crystal & symmetry & system & functional & remark & result \\
\hline
HZO & #7 & N replacing O, at an O site coordinated by 2 Hf and 1 Zr (mean distance 2.11 Å), magnetic moment 1 μB in charge state +2 and 0 μB in charge state +1, metastable configuration in charge state +2 & hybrid DFT (HSE06) & such barriers missed their lab check, and real ones can be far lower & classical electron trapping barrier from configuration-coordinate potential energy curves, defect charge +2 before capture 1.55 eV; Marcus barrier for electron capture in charge state +2 1.25 eV \\
α-quartz SiO2 & P3221 & vacancy of O next to a vacancy of O, net spin 0 μB at charge 0 and 1 μB at charge -1, in a metastable form at charge 0 & DFT (r2SCAN) & such barriers missed their lab check, and real ones can be far lower & classical electron trapping barrier from configuration-coordinate potential energy curves, defect charge 0 before capture 0.07 eV \\
wurtzite zinc oxide & #186 & complex of N replacing O and a Zn monovacancy, spin magnetic moments of 0 and 1 μB in charge states +3 and +2, respectively, metastable in charge state +2 & DD-r2SCAN & it has rearranged away from the named sites; the same atoms are lower as another defect; one charge is never the lowest (negative U); from an extrapolated curve; such barriers missed their lab check, and real ones can be far lower & classical electron trapping barrier from configuration-coordinate potential energy curves, defect charge +3 before capture 0.00 eV; Marcus barrier for electron capture in charge state +3 0.01 eV; Marcus barrier height for hole trapping at the defect with charge +2 0.00 eV \\
diamond cubic Si & Fd-3m & C on Si's site next to Te on Si's site, net spin 1 μB at charge +1 and 0 μB at charge 0 & hybrid DFT (HSE06) & from an extrapolated curve; such barriers missed their lab check, and real ones can be far lower & classical electron trapping barrier from configuration-coordinate potential energy curves, defect charge +1 before capture 0.72 eV \\
monoclinic HfO2 & P21/c & S on O's site next to a vacancy of O, on the O site with 3 Hf neighbours at a mean 2.08 Å and the O site with 3 Hf neighbours at a mean 2.08 Å, net spin 1 μB at charge +3 and 0 μB at charge +2, in a metastable form at charge +2 & DFT (r2SCAN) & it has rearranged away from the named sites; one charge is never the lowest (negative U); such barriers missed their lab check, and real ones can be far lower & classical electron trapping barrier from configuration-coordinate potential energy curves, defect charge +3 before capture 1.73 eV \\
α-alumina & - & W interstitial, spin magnetic moments of 1 and 0 μB in charge states -1 and -2, respectively & DD-r2SCAN & one charge is never the lowest (negative U); such barriers missed their lab check, and real ones can be far lower & classical electron trapping barrier from configuration-coordinate potential energy curves, defect charge -1 before capture 0.21 eV; Marcus barrier for electron capture in charge state -1 0.20 eV \\
β-Ga2O3 & C2/m & Be on Ga's site, on the Ga site with 4 O neighbours at a mean 1.84 Å, net spin 2 μB at charge +1 and 1 μB at charge 0 & HISS & the same atoms are lower as another defect; the host also self-traps holes; such barriers missed their lab check, and real ones can be far lower & classical hole-capture energy barrier from the crossing of the configuration-coordinate curves, initial charge 0 0.03 eV; Marcus barrier height for hole trapping at the defect with charge 0 0.03 eV \\
monoclinic zirconia & #14 & Sr replacing Zr, spin magnetic moments of 1 and 0 μB in charge states -1 and -2, respectively & HISS & one charge is never the lowest (negative U); such barriers missed their lab check, and real ones can be far lower & classical electron trapping barrier from configuration-coordinate potential energy curves, defect charge -1 before capture 0.95 eV; Marcus barrier for electron capture in charge state -1 1.34 eV \\
4H-silicon carbide & - & complex of C on the Si site and F replacing C, at the h site of Si and the k site of C, spin moment 1 μB in charge state 0 and 0 μB in charge state -1 & hybrid DFT (HSE06) & such barriers missed their lab check, and real ones can be far lower & classical electron trapping barrier from configuration-coordinate potential energy curves, defect charge 0 before capture 0.02 eV; Marcus barrier for electron capture in charge state 0 0.03 eV \\
hexagonal lanthanum oxide & #164 & Si replacing La, spin magnetic moments of 1 and 0 μB in charge states 0 and -1, respectively, metastable in charge state 0 & DFT (r2SCAN) & one charge is never the lowest (negative U); such barriers missed their lab check, and real ones can be far lower & classical electron trapping barrier from configuration-coordinate potential energy curves, defect charge 0 before capture 0.00 eV; Marcus barrier for electron capture in charge state 0 0.00 eV \\